* a bilayer of α-In2Se3 (fourfold side up) on α-In2Se3 (fourfold side down) in AbBcA BaCcB stacking, under a vertical pressure of 0.5 GPa, sites lettered from the bottom, anions in capitals: rev-vdW-DF2 (remark: not checked against measurements; a layer's own planes slip at some shifts, so it may keep its form only by symmetry) valence-band maximum (VBM) vs. vacuum above the slab -5.199 eV, conduction band minimum relative to the top vacuum level -4.752 eV
* 180° DW on (11-20) in wurtzite-type AlN, armchair IDB, ε11 = ε22 = -1% (3 = polar axis): r²SCAN+rVV10 (remark: this method missed its lab check) excess thickness due to the domain wall 4 pm